Computed values

* CuIn2Bi in R3m, +1.2% biaxial strain in the (0001) plane: r²SCAN ε⊥ (normal to the (0001) plane) -1.184 %
* CrCaF₆ in Fm-3m, on the lattice of CaTiF6: OFR2 DOS within ~0.2 eV of EF 0.939 states/eV per atom, spin polarisation in the vicinity of the Fermi level 100 %, maximum local spin moment 1.928 Bohr magnetons
* GaCrF₆ in R-3: HSE net magnetic moment μ 0.38 μB/atom
* Ba2UCrO6 in Fm-3m: GGA-PBEsol net magnetic moment μ 0.40 μB/atom
* MnCa₂Br₆ in R-3: BEEF-vdW (remark: without LO-TO splitting) highest-frequency Γ mode without LO–TO splitting 205 1/cm
* PtS in P4₂/m, +1.5% shear strain between [100] and [001]: HSE calculated band gap Eg 1.26 eV [lab value: unstrained PtS (P42/mmc): band gap 0.64 eV (thermal gap)]
* Ga₂O₃ in Pnma, +2.25% uniaxial strain along [100], other dimensions held: rev-vdW-DF2 direction-averaged hole mass mh (harmonic mean) 3.577 m₀, elastic strain energy 4.472 meV/atom, stress along the uniaxial loading direction (positive for tension) 5.779 GPa
* Pd2B in Pnnm: DFT-LDA DOS within ~0.2 eV of EF 0.279 states/eV per atom
* BiTaLi₆O₈ in Fmm2, -3% uniaxial strain along [010], other dimensions held: HSE calculated band gap Eg 3.99 eV
* Ge₃Bi₂Te₆ in R3m, -0.75% uniaxial strain along [11-20]: r²SCAN+rVV10 mean transverse strain ε_trans 0.264 %
* Sc₂Ge₂O₇ in P4₃2₁2: DSH calculated band gap Eg 7.42 eV
* Y3PdNiCuSi3 in P-6, +1.2% biaxial strain in the (0001) plane: GGA-PBEsol DOS within ~0.2 eV of EF 0.322 states/eV per atom, elastic strain energy 2.252 meV/atom, average of the two in-plane principal stresses (tension taken as positive) 1.808 GPa
* NbIr2Co in Ama2, on the lattice of WIr2Co: r²SCAN DOS within ~0.2 eV of EF 0.530 states/eV per atom, Hill shear modulus 181.7 GPa, VRH Young's modulus 465.3 GPa, VRH Poisson's ratio 0.281, aggregate compressional wave velocity VP 6.018 km s⁻¹, transverse elastic wave velocity in the polycrystal 3.323 km s⁻¹
* GaCo₂Mn₄Si in P-4m2: PET-OMat-S (machine-learned potential) bulk modulus 185 GPa
* Ga₄SnS₇ in Pc, +2% biaxial strain in the (001) plane, other dimensions held: HSE calculated band gap Eg 3.05 eV [lab value: unstrained Ga4SnS7 (monoclinic, Pc): band gap 3.1 eV]
* ordered Cs₀.₅Rb₁.₅Cd₂OS₂ in P1: HSE (remark: doubtful: it includes the strain energy of another functional's geometry) formation enthalpy -1.05 eV/atom